| formula | symmetry | case | method | remark | result |
|---|---|---|---|---|---|
| Ti6CN5 | P2/m, No. 10 | +3% axial strain along [010] at fixed cross-section | LAK | doubtful: the average over energy may be far from the value at the Fermi level itself, and can even change the other way | DOS within ~0.4 eV of EF 0.396 states/eV per atom |
| ordered Ta0.5Nb0.5Co2 | P-6m2, No. 187 | (0001) in-plane biaxial strain of +2%, no out-of-plane cell relaxation | DFT-PBEsol | - | DOS within ~0.4 eV of EF 1.465 states/eV per atom; spin polarization P close to the Fermi level -8.53 %; max. atomic spin moment ms 0.806 μB; mean in-plane stress σ∥ (positive = tensile) 10.20 GPa |
| vanadium dioxide | I4/mmm, No. 139 | +0.5% isotropic strain within the (100) plane | DFT-PBEsol | - | DOS within ~0.4 eV of EF 0.511 states/eV per atom; spin polarization P close to the Fermi level 45.21 %; max. atomic spin moment ms 0.711 μB; strain energy Es 0.131 meV atom⁻¹; mean in-plane stress σ∥ (positive = tensile) 0.208 GPa |
| MoTaSi2 | Pmm2, No. 25 | P = 2.5 GPa | DFT-r2SCAN | - | DOS within ~0.4 eV of EF 0.516 states/eV per atom |
| VSnS4 | P2/m, No. 10 | - | PBE+D3(BJ) | not the ground state | DOS within ~0.4 eV of EF 0.514 states/eV per atom; max. atomic spin moment ms 0.828 μB |
| NbTi3O8 | C2/m, No. 12 | - | DFT-PBEsol | doubtful | DOS within ~0.4 eV of EF 0.350 states/eV per atom |
| Nb2W2Se7Te | Cm, No. 8 | +3% isotropic strain within the (100) plane | PBE+D3(BJ) | doubtful | DOS within ~0.4 eV of EF 0.454 states/eV per atom |
| Mo2Ni3P | P63/mmc | -2.25% biaxial strain in the (10-10) plane | DFT-PBEsol | - | DOS within ~0.4 eV of EF 0.813 states/eV per atom; strain energy Es 21.07 meV atom⁻¹ |